Computed values

[DFT-HSE06] orthorhombic Si2N2O [Cmc21], oxygen–vacancy defect pair (O(N)–V(Si)) (remark: O_N–v_Si can rearrange into a lower defect): net spin moment (charge +1) = 0 μB, net spin moment (charge 0) = 1 μB, net spin moment (charge -1) = 0 μB, net spin moment (charge -2) = 1 μB